First-principles data

α-AlF3(01-12) at its fivefold site, reaction Al* + 3 F* + 3 CH3SH(g) → Al vacancy + Al(SCH3)3(g) + 3 HF(g) at a top Al atom (originally bonded to 5 F), 1.92 nm² cell; r2SCAN+rVV10 (remark: this method missed its lab check on which materials etch); overall reaction energy per atom removed: 7.96 eV
sixfold-coordinated site on GaF3(01-12), reaction Ga* + 3 F* + 3 Sn(acac)2(g) → Ga vacancy + Ga(acac)3(g) + 3 SnF(acac)(g) at a top Ga atom (originally bonded to 6 F), 2.01 nm² slab cell; rev-vdW-DF2//r2SCAN+rVV10 (remark: r2SCAN+rVV10 missed its lab check on which materials etch); overall reaction energy per atom removed: 1.94 eV